We ran HSE06 hybrid DFT on the (010) surface of La2WN4 [Fddd] (13.3 Å film) and found that its calculated band gap is 2.1 eV.